First-principles data

1. HfZr3O8 (C2/m), constrained to the HfTi3O8 lattice: DFT (PBEsol) (remark: doubtful: a control may not isolate what it is meant to, or may not be quite as described) calculated minimum direct band gap 4.148 eV
2. Na3P (Pm-3m): WC calculated minimum direct band gap 0.489 eV